Simulation summary

Q: What does DFT-r2SCAN give for a Ga atom (neighbours O at 1.86, 1.87, 1.90, 1.95 and 2.17 Å; nearest metal In at 3.04 Å; 2.59 Å from the defect) at interstitial H (charge +1; as a hydroxyl; nearest metals Ga at 2.4 Å, Ga at 2.6 Å, Zn at 2.6 Å, Zn at 2.9 Å and Ga at 3.0 Å) in underdense amorphous InGaZnO4 of density 5.53 g/cm³ (remark: not checked against measurements; a learned potential made the glass; without the cell's charged background, about 0.2 eV higher per unit of positive charge; with the core hole its sign may differ)?
A: The Ga 1s binding energy shift in the initial-state approximation, relative to the Ga mean in the pristine film is 0.22 eV and the initial-state ΔBE(Ga 1s) vs. the same atom without the defect is 0.57 eV.